vacant O site near the amorphous Al$_{2}$O$_{3}$/monolayer MoS$_{2}$ interface, layer: amorphous Al$_{2}$O$_{3}$, distance from interface 1: 4.4 Å, bonded atoms: 3 Al | HSE06+D3(BJ) (remark: one site in one model) | integrated spin density in charge state +2 0.00 Bohr magnetons | d$_{min}$(Al–Al) across the vacancy, q = +2 3.97 angstrom
NH$_{2}$/NH-terminated β-Si$_{3}$N$_{4}$(0001) (6.0 NH$_{2}$/nm², 6.0 NH/nm²), etch step (*N)2(*NH)Ti(NH2) + HF(g) → (*N)2(*NH)TiF + NH3(g) (HF replacing NH2; Ti in place of the reacting Si atom), lateral cell size: 1.50 nm² | HSE06-D3(BJ)//r²SCAN+rVV10 with a CCSD(T) cluster correction (remark: not checked against measurements) | reaction energy from separated reactants to separated products -1.22 eV | ΔE$_{rxn}$ from isolated reactants to adsorbed products (before desorption) -1.44 eV | desorption energy E$_{des}$ of the volatile product 0.22 eV
α-cristobalite SiO2(101) with 4.9 single silanols per nm², Cl atom (in ClSb; bonded to Sb; accepting an H bond from O) of the adsorbed product of the step O-SbCl2* + H → O-SbCl* + HCl (earlier: SbCl3 binds at O-H and loses Cl as HCl), coverage 0.61 per nm² | HSE06 ΔSCF on r²SCAN+rVV10 geometries (remark: its lab check passed, but had no case like this; the product may have lower forms; less sure, as electrons probably drifted into a level that the hole pulls down) | binding energy E$_{b}$ of the chlorine 2p3/2 level with respect to the vacuum level of the surface without adsorbates (calibrated to one measured line) 204.88 eV
amorphous In-Ga oxide (In:Ga = 1:2), Ga atom (bonded to 5 O; 2.31 Å from the defect) at interstitial H (charge -1; as a hydroxyl; nearest metals Ga at 2.3 Å, Ga at 2.5 Å, Ga at 2.5 Å, Ga at 2.6 Å and In at 3.0 Å) | HSE06 on r²SCAN geometries (remark: such values missed their lab check; a learned potential made the glass; metals trap two of the electrons, and in HSE06 such forms are almost never as stable as charge +1; includes a lasting rearrangement of the glass) | ⁷¹Ga NMR quadrupolar coupling parameter C_Q 16.5 MHz
zirconium(III) nitride [Fm$\bar{3}$m], self-supporting film (orientation (100), thickness 2.29 nm), thickness of 10 atomic planes | RPBE on rescaled r²SCAN geometries (remark: not checked against measurements) | formation energy per atom relative to the parent bulk crystal at 0 K 0.078 eV per atom | surface excess energy based on nominal area at 0 K 1.17 J/m2
α-quartz germanium(IV) oxide [P3$_{1}$21], F$_\text{O}$–Va$_\text{O}$ complex, charge -1, atom: F with 2 Ge at 2.05 to 2.07 Å and 2 O at 2.65 to 2.66 Å, part of the defect | r²SCAN (remark: the vacancy's electrons may be shared out unevenly) | ground-state q$_{Bader}$(F) -0.81 e
hydroxylated α-Al$_{2}$O$_{3}$(0001) (15.3 bridging OH nm⁻²), reaction O-H* + SiH3Me → O-SiH2Me* + H2 (first ligand exchange), computational cell spanning 1.37 nm^2 | transition-state theory on rev-vdW-DF2//r²SCAN+rVV10 (remark: r2SCAN+rVV10 missed its lab check on barriers; a higher saddle may lie on the way) | log10(k/s⁻¹) from the adsorbed state at 300 °C 1.6 | log10(k/s⁻¹) from the adsorbed state at 400 °C 3.0
As on Si's site near the interface of SiO2 on Si(001) (model 3), 1.6 Å into the amorphous SiO2 from interface 2, at a site bonded to 4 O, Fermi level at the VBM of Si, against grey As and Si | r²SCAN (remark: one site in one model; not converged with the cell's size; not checked against measurements) | E$_{f}$ (q = +1) 5.55 eV
bare Cu2O(111), O atom (in CH3O3S; bonded to S; one of 2 alike) of reacted MeSO3H (split into CH3O3S (on Cu) and H (on O)), coverage 0.81 per nm² | r²SCAN ΔSCF on r²SCAN+rVV10 geometries (remark: not checked against measurements; another termination may be more stable; the surface is metastable, as it has a lower form; includes a rearrangement of the slab; other products may be lower) | O 1s XPS chemical shift from O bound to S in gas-phase methanesulfonic acid (MSA) -1.77 eV | initial-state part of the O 1s shift (relative to O bonded to S in gaseous MeSO3H) 0.15 eV | final-state (screening) part of the O 1s shift (relative to O bonded to S in gaseous MeSO3H) -1.92 eV
reaction 5/2 W(s) + CH3CH2I(g) → 1/2 WI2(s) + 2 WC(s) + 5/2 H2(g) | rev-vdW-DF2 (remark: not checked against measurements) | electronic energy change of the reaction, ΔE -0.76 eV | ΔG$_{rxn}$ (200 °C, each gas at 1 bar) -1.79 eV | ΔG$_{rxn}$ (300 °C, each gas at 1 bar) -1.91 eV | ΔG$_{rxn}$ (400 °C, each gas at 1 bar) -2.02 eV
V monomer on Zn(0001) | transition-state theory on PBEsol with r²SCAN+rVV10's prefactor (remark: the same calculation in r2SCAN+rVV10 missed its lab check on barriers) | jump rate per path along the easiest diffusion direction at 25 °C 2.2e+08 s⁻¹ | jump rate per path along the easiest diffusion direction at 100 °C 1.6e+09 s⁻¹ | jump rate per path along the easiest diffusion direction at 250 °C 1.6e+10 s⁻¹ | jump rate per path along the easiest diffusion direction at 400 °C 5.5e+10 s⁻¹
H_i defect in amorphous In-Hf-Zn oxide, cation ratio In:Hf:Zn = 3:1:2, 145-atom supercell, sample 4 | r²SCAN + transition-state theory (remark: a learned potential made the glass; the activation energy is too high, to judge by measurements on In-Ga-Zn oxides) | lg(D / cm² s⁻¹) at 100 °C for q = +1 -19.1 | lg(D / cm² s⁻¹) at 200 °C for q = +1 -15.6 | lg(D / cm² s⁻¹) at 300 °C for q = +1 -13.3 | lg(D / cm² s⁻¹) at 400 °C for q = +1 -11.7